Computed values

zinc-blende InP in F-43m / PBE+D4 / hole effective mass m_h* harmonically averaged over directions: 0.123 m0; vs experiment: hole mass 0.64 m_e (density-of-states)
ordered Hf0.25Zr0.25Ti0.5O2 in C222, -3% uniaxial strain along [010] / PBE (remark: doubtful) / hole effective mass m_h* harmonically averaged over directions: 2.313 m0
monoclinic HfO2, -1.5% biaxial strain in the (001) plane / PBEsol (remark: doubtful) / hole effective mass m_h* harmonically averaged over directions: 2.866 m0 / total energy per atom referenced to zero strain: 7.316 meV/atom
ordered In0.75Ga0.25Se0.75S0.25, freestanding sheet, +1.5% biaxial strain in its plane / r2SCAN (remark: doubtful) / hole effective mass m_h* harmonically averaged over directions: 2.754 m0
CsLaO2 (cesium lanthanum oxide) in P63/mmc, on the lattice of CsInO2 / PBE / hole effective mass m_h* harmonically averaged over directions: 1.451 m0
cubic BaTiO3 in Pm-3m / PBE (remark: doubtful) / hole effective mass m_h* harmonically averaged over directions: 1.155 m0
ordered Zn0.5Cd0.5Se in P3m1 / PBEsol / hole effective mass m_h* harmonically averaged over directions: 0.196 m0 / VRH shear modulus G: 19.79 GPa / VRH-averaged elastic modulus E: 53.16 GPa / elastic tensor component C11: 81.12 GPa / elastic tensor component C12: 44.02 GPa
ordered Cd0.25Mg0.5Zn0.25S0.75Se0.25 in Cm, -1.2% biaxial strain in the (001) plane / PBEsol+D3(BJ) / hole effective mass m_h* harmonically averaged over directions: 0.479 m0 / total energy per atom referenced to zero strain: 1.185 meV/atom / mean in-plane stress σ_∥ (positive = tensile): -0.667 GPa
B-Ta2O5 in C2/c, -1.2% biaxial strain in the (001) plane / r2SCAN (remark: doubtful) / hole effective mass m_h* harmonically averaged over directions: 3.487 m0
Sr2InVO6 (strontium indium vanadium oxide) in Fm-3m, +2.25% shear strain between [110] and [001] / PBEsol / hole effective mass m_h* harmonically averaged over directions: 1.220 m0 / total energy per atom referenced to zero strain: 1.291 meV/atom / shear stress σ_s: 1.458 GPa
ordered CdS0.5Se0.5 in P3m1 / GLLB-SC / hole effective mass m_h* harmonically averaged over directions: 0.387 m0
MgZn5O6 (magnesium zinc oxide) in C222, +3% uniaxial strain along [001] / PBEsol / hole effective mass m_h* harmonically averaged over directions: 0.504 m0 / total energy per atom referenced to zero strain: 1.919 meV/atom / applied uniaxial stress (σ > 0 for tension): 1.884 GPa
ordered Cd0.25Zn0.75Se in Cm, at 12 GPa / PBE+D3(BJ) / hole effective mass m_h* harmonically averaged over directions: 0.292 m0
Ga2SeS, sheet / r2SCAN / hole effective mass m_h* harmonically averaged over directions: 2.490 m0
ordered Sc0.125Ga0.375Al0.5N in Pm / PBE / hole effective mass m_h* harmonically averaged over directions: 0.949 m0
SbPbPO6 in P312, on the lattice of SbPbAsO6 / mBJ / hole effective mass m_h* harmonically averaged over directions: 0.796 m0
Na6AsPS4Se4 in P1, +1% biaxial strain in the (001) plane / PBEsol / hole effective mass m_h* harmonically averaged over directions: 0.886 m0 / total energy per atom referenced to zero strain: 0.291 meV/atom / mean in-plane stress σ_∥ (positive = tensile): 0.411 GPa
InGa3Al2P6 (indium gallium aluminum phosphide) in P3m1 / SCAN / hole effective mass m_h* harmonically averaged over directions: 0.354 m0
Ba4InNbO8 (barium indium niobium oxide) in C2/m, +2% biaxial strain in the (100) plane / PBE (remark: doubtful) / hole effective mass m_h* harmonically averaged over directions: 1.819 m0
Li8SnO6 (lithium tin oxide) in R-3, +2% biaxial strain in the (10-10) plane / PBEsol (remark: doubtful) / hole effective mass m_h* harmonically averaged over directions: 1.775 m0
GaAl5N3P3 in Cm, +1% biaxial strain in the (001) plane, other dimensions held / PBEsol (remark: doubtful) / hole effective mass m_h* harmonically averaged over directions: 0.417 m0
TiSi4C5 in R3m / GFN1-xTB (tight binding) / hole effective mass m_h* harmonically averaged over directions: 1.289 m0 / VRH shear modulus G: 97.89 GPa / VRH-averaged elastic modulus E: 251.1 GPa / elastic tensor component C11: 367.4 GPa / elastic tensor component C12: 130.2 GPa
PbGe4Se3Te2 in R3m / r2SCAN / hole effective mass m_h* harmonically averaged over directions: 0.280 m0
ordered Hf0.75Zr0.25O2 in Pmm2 / PBE (remark: doubtful) / hole effective mass m_h* harmonically averaged over directions: 1.250 m0